DFT results

## GaInAu$_2$O$_4$ (space group P-3m1, #164), (10-10) surface plane
r²SCAN results
surface energy: 0.67 J/m²

## CuNb$_4$Si (space group P4/mcc, #124), (101) surface plane
r²SCAN results
surface energy: 2.45 J/m²

## Cs2PbTe3 (space group Pnma), (101) surface
r2SCAN+rVV10 results
surface energy: 0.22 J/m²

## ZnMg$_{15}$S$_{16}$ (space group Im-3m, #229), (310) surface plane
r²SCAN results
surface energy: 0.65 J/m²

## Pb6InTe8 (space group R-3), (01-15) surface
r2SCAN+rVV10 results
remark: perhaps lowered by a distortion
surface energy: 0.21 J/m²

## CrIn$_8$Mg$_7$F$_{40}$ (space group P-1, #2), (011) surface plane
r²SCAN results
surface energy: 0.74 J/m²

## Au$_5$Sc$_4$La (space group P4/mmm, #123), (110) surface plane
r2SCAN+rVV10 results
surface energy: 1.30 J/m²

## GaB$_{15}$As$_8$P$_8$ (space group C2, #5), (20-3) surface plane
r²SCAN results
surface energy: 1.60 J/m²

## erbium(III) selenite (space group P-1, #2), (10-1) surface plane
r²SCAN results
surface energy: 0.41 J/m²

## Pt (space group Fm-3m), (311) surface
r²SCAN results
surface energy: 1.95 J/m²
measured: Pt (Fm-3m): mean surface energy = 2.28 J/m² (polycrystal)

## In$_2$SeS$_2$ (space group I4$_1$md, #109), (213) surface plane
r2SCAN+rVV10 results
surface energy: 0.58 J/m²

## Ni$_3$Mg$_2$P (space group R-3m, #166), (01-12) surface plane, nonmagnetic calculation
r²SCAN results
surface energy: 1.49 J/m²